Calculated properties

C adatom dangling bond above a second-layer C, backed by three Si, near the nitrided SiO2/4H-SiC interface on the polar faces, 0.5 Å into the amorphous SiO2 from interface 1, the Si face, (0001), of 4H-SiC against nitrided SiO2, total charge +1, reaction: C-H → bare C + H in a nearby bond by HSE06 hybrid DFT (remark: one path at one site in one model; the bonds that change differ from those named; an end point may not be fully relaxed; the path dips below its end; this method missed its lab check) → energy of the final state relative to the initial state 2.09 eV